[PET-OMAD-S+D3(BJ) (machine-learned potential)] RbAlSiO4 in P63, +3% uniaxial strain along [11-20]: strain energy per atom = 3.453 meV/atom, uniaxial stress σ (positive in tension) = 2.607 GPa
[PET-OMat-S (machine-learned potential)] Ga3AlN4 in P3m1, -2.4% biaxial strain in the (10-10) plane: strain energy per atom = 16.14 meV/atom, average in-plane stress (σxx + σyy)/2 (tensile > 0) = -9.539 GPa
[GFN1-xTB (tight binding)] orthorhombic GaB5As6 in Pmm2, No. 25, -3% uniaxial strain along [001]: strain energy per atom = 7.483 meV/atom, uniaxial stress σ (positive in tension) = -5.356 GPa
[PET-OMAD-S+D3(BJ) (machine-learned potential)] tetragonal BaSrHf2O6 in P4/mmm, No. 123, +2% uniaxial strain along [110], other dimensions held: strain energy per atom = 5.084 meV/atom, uniaxial stress σ (positive in tension) = 5.779 GPa
[PET-MAD-S 1.6 (machine-learned potential)] SiO2 in P1, -0.5% biaxial strain in the (001) plane: strain energy per atom = 0.247 meV/atom, average in-plane stress (σxx + σyy)/2 (tensile > 0) = -0.448 GPa
[PET-OMat-S (machine-learned potential)] rhombohedral In3Ga2Al2As7 in R3m, No. 160, +1% biaxial strain in the (0001) plane, other dimensions held: strain energy per atom = 2.092 meV/atom, average in-plane stress (σxx + σyy)/2 (tensile > 0) = 1.269 GPa
[PET-OMAD-S (machine-learned potential)] pyrochlore Cd2Os2O7, -1% uniaxial strain along [111]: strain energy per atom = 0.940 meV/atom, uniaxial stress σ (positive in tension) = -2.517 GPa
[GFN1-xTB (tight binding)] cubic Ga4SbAs3 in P-43m, No. 215, +3% uniaxial strain along [110], other dimensions held: strain energy per atom = 6.380 meV/atom, uniaxial stress σ (positive in tension) = 2.627 GPa
[r²SCAN] orthorhombic La2InAl2Sb in Imm2, No. 44, -2% biaxial strain in the (001) plane: strain energy per atom = 7.752 meV/atom, average in-plane stress (σxx + σyy)/2 (tensile > 0) = -2.261 GPa
[GGA-PBEsol] rhombohedral KNaI2 in R-3m, No. 166, -1.5% biaxial strain in the (0001) plane: strain energy per atom = 1.295 meV/atom, average in-plane stress (σxx + σyy)/2 (tensile > 0) = -0.320 GPa
[PET-MAD-S 1.6 (machine-learned potential)] orthorhombic Ag11CuSn4 in Pmm2, No. 25, -1.2% biaxial strain in the (001) plane: strain energy per atom = 1.574 meV/atom, average in-plane stress (σxx + σyy)/2 (tensile > 0) = -1.161 GPa
[LDA] pyrochlore La2Ti2O7 in Fd-3m, +1.5% uniaxial strain along [110], other dimensions held: strain energy per atom = 2.902 meV/atom, uniaxial stress σ (positive in tension) = 4.869 GPa
[GGA-PBE] orthorhombic In2GaAlAs4 in Pmm2, No. 25, +1% biaxial strain in the (100) plane: strain energy per atom = 1.567 meV/atom, average in-plane stress (σxx + σyy)/2 (tensile > 0) = 1.008 GPa
[MACE-MPA-0 (machine-learned potential)] rhombohedral GaAlO3 in R3c, No. 161, -0.8% biaxial strain in the (0001) plane: strain energy per atom = 1.868 meV/atom, average in-plane stress (σxx + σyy)/2 (tensile > 0) = -4.061 GPa
[SevenNet-l3i5 (machine-learned potential)] rhombohedral InGaCuO4 in R3m, No. 160, +2% uniaxial strain along [0001]: strain energy per atom = 0.819 meV/atom, uniaxial stress σ (positive in tension) = 1.075 GPa
[LDA] orthorhombic VSbO5 in Amm2, No. 38, +4.5% shear strain between [001] and [010]: strain energy per atom = 0.085 meV/atom, τ = 0.366 GPa
[PET-OMat-S (machine-learned potential)] tetragonal Tl5Te3 in I4/mcm, No. 140, -2% biaxial strain in the (100) plane: strain energy per atom = 3.616 meV/atom, average in-plane stress (σxx + σyy)/2 (tensile > 0) = -0.899 GPa
[PET-OMat-S (machine-learned potential)] trigonal SiGe in P-3m1, No. 164, -2.4% biaxial strain in the (0001) plane: strain energy per atom = 14.44 meV/atom, average in-plane stress (σxx + σyy)/2 (tensile > 0) = -4.628 GPa
[PET-MAD-S 1.6 (machine-learned potential)] cubic La3Tl in Pm-3m, No. 221, +1.5% biaxial strain in the (001) plane: strain energy per atom = 0.645 meV/atom, average in-plane stress (σxx + σyy)/2 (tensile > 0) = 0.322 GPa
[GGA-PBE] rhombohedral In6AlAs4Sb3 in R3m, No. 160, +2% biaxial strain in the (0001) plane: strain energy per atom = 7.130 meV/atom, average in-plane stress (σxx + σyy)/2 (tensile > 0) = 1.745 GPa
[SevenNet-l3i5+D3(BJ) (machine-learned potential)] tetragonal In2PAs in P-4m2, No. 115, -2% uniaxial strain along [001]: strain energy per atom = 2.032 meV/atom, uniaxial stress σ (positive in tension) = -1.188 GPa
[PET-OMAD-S (machine-learned potential)] Hf2VCN2 in Imm2, -4.5% biaxial strain in the (010) plane, other dimensions held (remark: not the ground state): strain energy per atom = 103.3 meV/atom, average in-plane stress (σxx + σyy)/2 (tensile > 0) = -38.97 GPa
[MACE-MPA-0 (machine-learned potential)] rhombohedral ScInGa2O6 in R3, No. 146, +1.5% biaxial strain in the (0001) plane: strain energy per atom = 5.476 meV/atom, average in-plane stress (σxx + σyy)/2 (tensile > 0) = 5.132 GPa
[PET-OMAD-S (machine-learned potential)] monoclinic Cd5Hg3Te8 in Pm, No. 6, +3% biaxial strain in the (010) plane, other dimensions held: strain energy per atom = 16.37 meV/atom, average in-plane stress (σxx + σyy)/2 (tensile > 0) = 2.380 GPa
[PET-OMat-S (machine-learned potential)] rhombohedral Co3NiSi8 in R-3m, No. 166, -1% biaxial strain in the (10-10) plane: strain energy per atom = 2.165 meV/atom, average in-plane stress (σxx + σyy)/2 (tensile > 0) = -2.720 GPa
[rev-vdW-DF2] Ge2SbAlSe5 in P3m1, -1.6% biaxial strain in the (0001) plane: strain energy per atom = 4.268 meV/atom, average in-plane stress (σxx + σyy)/2 (tensile > 0) = -1.831 GPa
[MACE-MPA-0 (machine-learned potential)] orthorhombic HfTiO4 in Pmn2_1, No. 31, -1.2% biaxial strain in the (010) plane: strain energy per atom = 2.928 meV/atom, average in-plane stress (σxx + σyy)/2 (tensile > 0) = -2.046 GPa
[PET-OMat-S+D3(BJ) (machine-learned potential)] W2SSe3 in C2/m, +1.5% shear strain between [010] and [100]: strain energy per atom = 0.234 meV/atom, τ = 0.256 GPa
[GGA-PBEsol] hexagonal MgTe in P6_3mc, No. 186, +3% uniaxial strain along [11-20]: strain energy per atom = 2.868 meV/atom, uniaxial stress σ (positive in tension) = 0.912 GPa
[SevenNet-0 (machine-learned potential)] monoclinic LaTa3O9 in C2/m, No. 12, +0.8% uniaxial strain along [001]: strain energy per atom = 0.465 meV/atom, uniaxial stress σ (positive in tension) = 1.307 GPa
[GGA-PBEsol] trigonal Ga2AlP2As in P3m1, No. 156, +1% uniaxial strain along [1-100]: strain energy per atom = 0.778 meV/atom, uniaxial stress σ (positive in tension) = 1.256 GPa
[GGA-PBEsol] WTe2, two-dimensional structure, +0.8% biaxial strain in its plane: strain energy per atom = 1.439 meV/atom, mean normal membrane stress (tension positive) = 0.858 N/m